AM05 predicts that KTl2NbSe4 (I-42m) has a volume per atom of 31 Å³ per atom. r2SCAN+D4 gives the cesium silver bromide Cs<sub>5</sub>AgBr<sub>4</sub> (I4/mmm) a volume per atom of 49 Å³ per atom. AM05 predicts that stannite-type Cu<sub>2</sub>MnSnS<sub>4</sub> (+1.5% biaxial strain in the (110) plane) has a volume per atom of 20 Å³ per atom. PBEsol gives the Nb-Cr compound Nb<sub>8</sub>Cr (I4/mmm) a volume per atom of 17 Å³ per atom.